Simulation summary

## Si(001)-2×1 with H termination, reaction CH3(g) + H* → CH4(g) (abstraction by a radical) at a surface Si atom, simulation box cross-sectional area: 2.36 nm2
HSE06-D3(BJ)//r2SCAN+rVV10 with a CCSD(T) cluster correction results
remark: not checked against measurements
adsorption energy before reaction (negative if bound): -0.14 eV
reaction energy (from the separated reactants to the separated products): -1.20 eV
reaction energy (from the separated reactants to the adsorbed products, before desorption): -1.35 eV
desorption energy of the gaseous product: 0.15 eV

## Pca2₁ Hf0.5Zr0.5O2 with Y on 3.12% and P on 3.12% of the cation sites, fully relaxed, single Hf15Zr15YPO64 SQS
r2SCAN+rVV10 results
mean Born effective charge of Y: 3.99 e
mean Born effective charge of Hf: 5.23 e
mean Born effective charge of Zr: 5.32 e
mean Born effective charge of P: 4.12 e
mean Born effective charge of O: -2.60 e

## hydroxylated monoclinic ZrO2(-111), with 4.5 bridging OH per nm², reaction O-H* + Zr(OtBu)4 → O-Zr(OtBu)3* + tBuOH (first ligand exchange), 1.33 nm² cell
r2SCAN+rVV10 results
zero-point correction to the activation barrier (from the adsorbed state): -0.07 eV
zero-point correction to the transition-state energy (relative to the separated reactants): -0.10 eV
zero-point correction to the reaction energy (from the separated reactants to the separated products): 0.00 eV

## amorphous HfAl2O5 with one added Li atom, q = +1, midgap Fermi level, mean over the most stable site in each supercell
HSE06 on r2SCAN geometries results
remark: not checked against measurements; a learned potential made the glass; the glass settled further in some cells
solution energy (against a free Li atom): -4.10 eV

## alpha-quartz SiO2, Ge–Li complex (Ge_Si–Li_i), 0 charge state, S = 1/2, symmetry close to C1
DD-PBE0 on HSE06 geometries results
remark: this charge is never the stable one
net spin on all the Ge atoms: 0.48 electrons
net spin on all the Li atoms: 0.00 electrons
net spin on all the O atoms: 0.51 electrons
net spin on all the Si atoms: 0.01 electrons

## Si0.75Ge0.25(001)/SiO2 heterostructure with the Si0.75Ge0.25 epitaxially strained to Si, O atom (bonded to 2 Si at 1.61 to 1.67 Å with an angle of 131°; 3.1 Å from the defect's centre; 1.5 Å into the amorphous SiO2 from the interface) at a Si dangling bond (backed by two Si and one Ge, a centre of the Pb family) (charge -1; 0.7 Å into the Si0.75Ge0.25 from the interface) in a stack
r2SCAN ΔSCF on HSE06 geometries results
remark: atoms' shifts narrowly missed their lab check; one small model of the interface; the alloy is an ordered stand-in
core-level O 1s binding-energy shift (relative to the mean line inside the amorphous SiO2 without the defect): -1.50 eV

## otherwise adsorbate-free GaP(110), reaction AsH2C(CH3)3(g) + CH3* → AsHC(CH3)3* + CH4(g) (exchange with a surface group; the molecule's H atom bonds to the surface group's C atom, and the rest of the molecule stays on the surface) at a surface Ga atom, adsorbate on an adjacent P: H, cell area: 1.25 nm²
r2SCAN+rVV10 results
change in the cell's outward dipole (at the transition state, from the surface before the step): 0.45 e Å
change in the cell's outward dipole (after the step, with any gaseous product gone, from the surface before the step): 0.06 e Å

## C2H5 adsorbed on the (0001) surface of Ru precovered with 1.9 chd per nm², 1.59 nm² cell, chd: 1,3-cyclohexadiene
rev-vdW-DF2 results
remark: this method missed its lab check on clean surfaces
formation energy (against CH4(g) and H2(g)): 0.93 eV

## bare Co(0001), C atom (in C5H5Co; bonded to H, 2 C and Co; one of 5 alike) of the adsorbed product of the step Co(C5H5)(CO)* → Co(C5H5)* + CO* (earlier: CoCp(CO)2 dissociates at its bond to CO), coverage 1.19 per nm²
RPBE ΔSCF on r2SCAN+rVV10 geometries results
remark: not checked against measurements; the product may have lower forms
core-level C 1s binding-energy shift (relative to C bonded to H, 2 C and Co in gaseous CoCp(CO)2, after adding the adsorbate-free surface's work function): -2.12 eV

## amorphous SiOCN with 11 at.% H (Si40O40N18C10H14 model), reaction Si-O + H2S → Si-SH + H-O of one molecule with one Si-O bond, at one 1.68 Å bond picked for a low product, with the attacked Si bonded to 2 O, 1 N and 1 C, and the leaving O to 2 Si at an angle of 153° to the bond
rev-vdW-DF2 on r2SCAN+rVV10 geometries results
remark: barely checked against measurements; the glass is a bond-switching model; probably about 0.2 eV too low, to judge by coupled cluster on molecules
transition-state energy (relative to the free gas and the empty glass): 1.41 eV
activation barrier (from the molecule's lowest state beside the bond): 2.05 eV

## reaction 1/2 [Cu(Me-amd)]2(g) → Cu(s) + CH3NCCH2(g) + HCN(g) + 3/2 H2(g), Me-amd: N,N'-dimethylacetamidinate
rev-vdW-DF2 results
remark: this method missed its lab check, putting depositions too far uphill
electronic reaction energy: 3.08 eV
reaction free energy with each gas at 1 bar (200 °C): 0.41 eV
reaction free energy with each gas at 1 bar (300 °C): -0.04 eV
reaction free energy with each gas at 1 bar (400 °C): -0.50 eV

## an N vacancy with added 2 H near the interface of Si3N4 on the polar faces of GaN, 1.5 Å into the amorphous Si3N4 from interface 1, the Ga face, (0001), of GaN against Si3N4
HSE results
remark: one site in one model; the defect moves or rebonds away from this site; the passivant doesn't stay bonded at the defect; not checked against measurements
binding energy (positive if bound) relative to 2 separate atoms of interstitial H 1.8 Å into the amorphous Si3N4 (Fermi level at the VBM of GaN): -3.54 eV